First-principles data

Na3AgBr3I (space group Cm)
functional: r²SCAN+D3(BJ)-ATM
remark: doubtful: it includes the strain energy of another functional's geometry
Ag₄Br₃I–Na₄Br₃I mixing energy (I-42m endmembers as reference): 3.368 meV per atom